Computed values

## Ru [#194], Mg_Ru-C_i pair, separated by 3.29 Å, 3 host atoms adjacent to both, 6 Ru around C, 96-site supercell
r2SCAN results
nearest C–Ru separation: 1.99 Å